DFT results

compound  case  functional  remark  result
pristine RuO2(110)  ordered monolayer of the sulfonic acid C6H6O3S (R-SO3H → RSO3* + H*, R = phenyl, H* on a surface anion), 5.1 molecules per nm², 2 per cell  rev-vdW-DF2  r2SCAN+rVV10's magnetism here may be an artefact; not every molecule is bonded to the surface; without spin, though the layer may be magnetic  mean number of bonds to the surface 1 per molecule; mean bond length from the molecule's O to the surface's Ru 2.09 Å
pristine (111) facet of Rh  ordered monolayer of the carboxylic acid C13H10O2 (R-COOH → RCOO* + ½ H2, R = biphenyl-4-yl), 4.6 molecules per nm², 2 per cell  rev-vdW-DF2  -  mean number of bonds to the surface 2 per molecule; mean bond length from the molecule's O to the surface's Rh 2.08 Å
pristine (111) facet of Ni  ordered monolayer of the carboxylic acid C3H6O2 (R-COOH → RCOO* + ½ H2, R = ethyl), 3.85 molecules per nm², 1 per cell  rev-vdW-DF2  -  mean number of bonds to the surface 2 per molecule; mean bond length from the molecule's O to the surface's Ni 1.94 Å
pristine (111) facet of Pt  ordered monolayer of the phosphonic acid C7H9O3P (R-PO(OH)2 → RPO3H* + ½ H2, R = benzyl), 5 molecules per nm², 2 per cell  rev-vdW-DF2  -  mean number of bonds to the surface 2 per molecule; mean bond length from the molecule's O to the surface's Pt 2.16 Å